scission of surface-bound (CH3)2NNH2 into surface-bound N(CH3)2 and NH2 on Ru(0001) predosed with F to 11.8 atoms/nm², 1.02 nm² of surface per periodic cell | harmonic transition-state theory on optB88-vdW//rev-vdW-DF2 (remark: the same calculation in rev-vdW-DF2 missed its lab check on clean surfaces' barriers; the barrier may be too high, as the path starts above the reactants' lowest state; may be too fast, as any rise to the separated fragments isn't counted) | log10 k_fwd (s⁻¹) at 200 °C: -5.2 | log10 k_fwd (s⁻¹) at 300 °C: -2.2 | log10 k_fwd (s⁻¹) at 400 °C: 0.0